First-principles data

formula, space group, system, theory, remark, result
cubic ZnS, -, "sulfur divacancy (V_S–V_S), charge 0, atom: S with 4 Zn at 2.27 to 2.37 Å, 3.8 Å from the defect", PBEsol ΔSCF on r²SCAN geometries, "such values missed their lab check, which had only other elements", S 2p core-level shift relative to the perfect crystal 0.19 eV
4H-SiC, -, "S-C pair (S_C–C_Si), 4H polytype, charge 0, on the C site with 4 Si at 1.88 to 1.90 Å and the Si site with 4 C at 1.88 to 1.89 Å, atom: S with 3 Si at 2.13 to 2.14 Å and 1 C at 2.65 Å, part of the defect", HSE06 ΔSCF on r²SCAN geometries, "such values missed their lab check, which had only other elements", S 2p BE shift referenced to the sulfur-on-carbon defect with charge +2 -1.82 eV
2H-MoS2, -, "vacancy-Se pair (V_S–Se_S), 2H polytype, at the measured lattice, charge 0, atom: S with 3 Mo at 2.36 to 2.37 Å, 3.2 Å from the defect", HSE06 ΔSCF on r²SCAN geometries, "such values missed their lab check, which had only other elements", S 2p core-level shift relative to the perfect crystal -0.06 eV
monoclinic HfO2, P21/c, "La on Hf's site next to S on O's site, charge -1, on the O site with 3 Hf at 2.04 to 2.14 Å, atom: S with 4 Hf at 2.40 to 3.21 Å, 9 O at 2.64 to 3.08 Å and 1 La at 2.76 Å, part of the defect", HSE06 ΔSCF on r²SCAN geometries, "such values missed their lab check, which had only other elements", S 2p BE shift referenced to the sulfur-on-oxygen defect with charge 0 -0.32 eV